formula	symmetry	functional	remark	mixing enthalpy with respect to R32 MgGeO₃ and R32 MgSiO₃ [meV per atom]
rhombohedral ordered MgSi₀.₅Ge₀.₅O₃	No. 146	RPBE+D3	doubtful: it includes the strain energy of another functional's geometry	-0.962